Calculated properties

Task: estimate the HSE result for N on O's site next to interstitial Cu in α-Al2O3 (space group R-3c) (charge +2, spin 1, about C1 symmetry, nucleus: Al with 5 O at 1.81 to 2.03 Å, 1 N at 1.95 Å and 1 Cu at 2.26 Å, 2.26 Å from the atom with the most spin) (remark: the isotropic part lacks core polarization).
Answer: smallest-magnitude principal value of the ²⁷Al hyperfine tensor -5.06 MHz, intermediate-magnitude principal component of A(²⁷Al) -7.70 MHz and largest-magnitude principal component of A(²⁷Al) -7.83 MHz

Q: What does RPBE//rev-vdW-DF2 give for *CH₃NCH → *CH₃NC + *H on Mo₅Si₃(110) (Si-terminated) (remark: not checked against measurements)?
A: The energy of reaction with all species adsorbed separately is 0.21 eV.

Q: What does rev-vdW-DF2 give for the band of the Si-O stretch of OH bonded to Si (mixed with the motion of the slab's own bonds; the highest in wavenumber of 3 such; one mode per cell) at the reacting site after the step O-H* + SiPh(OMe)3 → O-SiPh(OMe)2* + MeOH on α-cristobalite SiO2(101) with 4.9 single silanols per nm² (1.6 nm² cell) (remark: the product may have lower forms)?
A: The mean length of the bonds involved in the stretch is 1.620 Å.

Task: estimate the LAK ΔSCF on r2SCAN geometries result for a Zn atom (with a share of the trapped electrons; neighbours O at 1.98, 2.06 and 2.15 Å; nearest metal Zn at 2.44 Å; 1.75 Å from the defect) at an O vacancy with one H 3.7 Å away (charge -1; as H on metal; the missing O was bonded to 4 Zn; the metals nearest to the vacant site are Zn at 1.3 Å, Zn at 1.7 Å, Zn at 1.7 Å, Zn at 2.8 Å and In at 3.3 Å) in amorphous In-Zn oxide (In:Zn = 1:3) (remark: not checked against measurements; a learned potential made the glass; it may ionize in a larger cell; metals trap two of the electrons, and in HSE06 such forms are almost never as stable as charge +1; includes a lasting rearrangement of the glass; without the cell's charged background, about 0.2 eV higher per unit of positive charge).
Answer: EB(Zn 2p) − ⟨EB(Zn 2p, defect-free film)⟩ -0.37 eV